Simulation summary

HSE06 on r2SCAN geometries run on In-Zn-O in the amorphous phase (In:Zn at. ratio 1:5), O atom (bonded to 4 Zn at 1.97 to 2.04 Å), sample 4, generated by quenching, no defect introduced (remark: such values missed their lab check; a learned potential made the glass) finished: ¹⁷O quadrupolar coupling constant C_Q = 3.41 MHz
r2SCAN+rVV10 on rescaled rev-vdW-DF2 geometries run on Ir in place of one Si atom 0.5 Å below the Si-terminated tetragonal MoSi2(112) surface (remark: the same calculation in rev-vdW-DF2 missed its lab check on pure metals; metastable, as a structure with a displaced host atom lies lower) finished: substitution energy of Ir for Si relative to bulk Ir and bulk Si = 0.49 eV, ΔE_seg (this site minus the equivalent site at 4.4 Å depth) = -2.41 eV
r2SCAN+rVV10 on rev-vdW-DF2 geometries run on clean Al(111), ordered monolayer of the thiol C2H6S (R-SH → RS* + ½ H2, R = ethyl), surface density 3.63 molecules per nm², 1 in each cell (remark: not checked against measurements) finished: work function of the bare surface = 4.17 eV
HSE06 on r2SCAN geometries run on amorphous In-Ga-Zn oxide (In:Ga:Zn = 3:1:1), In atom (bonded to 5 O at 2.07 to 2.20 Å), defect-free, quenched sample 6 (remark: such values missed their lab check, which had only other elements; a learned potential made the glass) finished: ¹¹⁵In nuclear quadrupole coupling constant (C_Q) = 233 MHz
PBEsol ΔSCF on r2SCAN geometries run on 4H-SiC (space group P63mc, hexagonal), F_i-Si_C associate, 4H polytype, charge +3, on the C site with 4 Si at 1.89 Å, atom: Si with 1 F at 1.72 Å, 1 C at 1.97 Å and 3 Si at 2.17 to 2.56 Å, part of the defect (remark: such values missed their lab check; the frozen core may make Si's shifts 10 to 20% too large) finished: Si 2p core-level shift with respect to the site-averaged pristine bulk value = 1.49 eV
DD-PBE0 on HSE06 geometries run on monoclinic ZrO2, Y_Zr-Ti_Zr associate, charge 0, spin 1/2, about C1 symmetry, nucleus: O with 3 Zr at 2.05 to 2.17 Å, 2.7 Å from the atom with the most spin (remark: a lower, rearranged state exists) finished: a_iso(¹⁷O) = -4.78 MHz, ¹⁷O dipolar hyperfine coupling T (A∥ = a_iso + 2T) = -6.63 MHz, e²qQ/h for ¹⁷O = -0.50 MHz, N↑ − N↓ in the atom's Voronoi cell = 0.037 electrons
PBE0-D3(BJ)//ωB97X-D3(BJ) run on gas-phase dissociative electron attachment e⁻ + Co(CO)2(NO)(SMe2) → Co(CO)2(SMe2)⁻ + NO (remark: not checked against measurements; the double hybrid and the other functionals disagree) finished: thermochemical threshold at 0 K = 1.13 eV
DFT-r2SCAN run on Si (space group Fd-3m, cubic), Co interstitial at the 90° Shockley partial dislocation, Burgers vector 1/6⟨112⟩, line along ⟨110⟩, glide plane (111), core structure: glide set, with the single-period reconstruction, one defect per 15.4 Å of line (remark: this method missed its lab check; the clean core has a lower form, which was corrected for) finished: dislocation binding energy for a Fermi level 0.08 eV above the valence band maximum, positive if attractive = 0.49 eV, dislocation binding energy for a Fermi level 0.59 eV above the valence band maximum, positive if attractive = 0.96 eV
optB88-vdW//rev-vdW-DF2 run on Al(CH3)2Cp adsorbed on Al/Cu-terminated θ-CuAl2(101) (remark: the same calculation in rev-vdW-DF2 missed its lab check on binding energies) finished: harmonic free energy of adsorption at 10 Pa and 200 °C = 0.06 eV, harmonic free energy of adsorption at 10 Pa and 300 °C = 0.33 eV, harmonic free energy of adsorption at 10 Pa and 400 °C = 0.61 eV
DFT-HSE06 run on low quartz (SiO2), Zr_Si-Zr_Si associate, charge +1, spin 1/2, about C1 symmetry, nucleus: Si with 4 O at 1.59 to 1.63 Å, 3.5 Å from the atom with the most spin finished: N↑ − N↓ in the atom's Voronoi cell = 0.000 electrons, N_d↑ − N_d↓ in the atom's PAW sphere = 0.001 electrons
PW6B95-D3(BJ)//ωB97X-D3(BJ) run on the gas-phase abstraction SiH(CH3)3 + CF3 → Si(CH3)3 + CHF3 (remark: the same calculation in ωB97M-V missed its lab check on activation energies) finished: enthalpy of activation at 298 K (doublet pathway, from separated reactants) = 8.7 kJ mol⁻¹
r2SCAN+rVV10 run on isolated slab with 6 metal-atom layers built from bulk ferroelectric Pca21 ZrO2 in the (111) orientation, polar c axis, 1×2 cell, 2 OH⁻ on the P+ face and 2 H⁺ on the P− face, 2 Y_Zr + 1 V_O per 92 Å² cell, Y in the outermost cation layer of the P− face (remark: not checked against measurements; includes a lasting rearrangement of the host; sensitive to the arrangement of H) finished: ΔE_vac(doped) − ΔE_vac(undoped) with ΔE_vac taken as positive minus negative polar face = 0.40 eV